r²SCAN run on PmAg2Cd [Fm-3m, no. 225] finished: compression modulus = 76 GPa
r2SCAN+U run on Li9Mn7O16 [P-1] finished: compression modulus = 109 GPa
r2SCAN+U+rVV10 run on Pb2Mn3O8 [C2/m, no. 12] finished: compression modulus = 81 GPa
r²SCAN run on Sr2Nb5O9 [P4/mmm, no. 123] finished: compression modulus = 198 GPa
r²SCAN run on Ni5Cu3 [R-3m, no. 166] finished: compression modulus = 200 GPa
r²SCAN run on BaPdGa2Ge [I4mm, no. 107] finished: compression modulus = 68 GPa
r²SCAN run on Ti2SnN [P63/mmc, no. 194] finished: compression modulus = 141 GPa
r2SCAN+rVV10 run on Ba2La2O5 [Pnma, no. 62] finished: compression modulus = 73 GPa